Compound & Space group & Theory & Result \\
\hline
orthorhombic Mg$_2$Rh$_3$Sn & Cmmm & r2SCAN & first-neighbor distance r(Rh–Sn) 2.68 angstrom; first-neighbor distance r(Mg–Rh) 2.70 angstrom \\
tetragonal NaLuZn$_2$F$_8$ & I422 & r2SCAN & first-neighbor distance r(Zn–F) 1.96 angstrom; first-neighbor distance r(Lu–F) 2.23 angstrom; first-neighbor distance r(Na–F) 2.36 angstrom \\
hexagonal Ca$_3$AuSn$_3$Ge$_2$ & P$\bar{6}$2m & r2SCAN & first-neighbor distance r(Sn–Ge) 2.89 angstrom; first-neighbor distance r(Au–Sn) 2.94 angstrom; first-neighbor distance r(Ca–Au) 3.08 angstrom \\
LiGd3S4 & Pm-3m & r2SCAN & first-neighbor distance r(Gd–S) 2.78 angstrom; first-neighbor distance r(Li–S) 2.78 angstrom \\
K3NaHf2S6 & C2/m & r2SCAN & first-neighbor distance r(Hf–S) 2.57 angstrom; first-neighbor distance r(Na–S) 2.83 angstrom; first-neighbor distance r(K–S) 3.02 angstrom \\
monoclinic CeCdBr$_6$ & C2/m & r²SCAN+rVV10 & first-neighbor distance r(Cd–Br) 2.75 angstrom; first-neighbor distance r(Ce–Br) 2.75 angstrom \\
tetragonal YSc$_2$AlC & P4/mmm & r2SCAN & first-neighbor distance r(Sc–C) 2.27 angstrom; first-neighbor distance r(Y–C) 2.42 angstrom; first-neighbor distance r(Y–Al) 3.21 angstrom \\
trigonal Ca$_2$RuZn$_6$ & P$\bar{3}$m1 & r2SCAN & first-neighbor distance r(Ru–Zn) 2.56 angstrom; first-neighbor distance r(Ca–Zn) 3.04 angstrom \\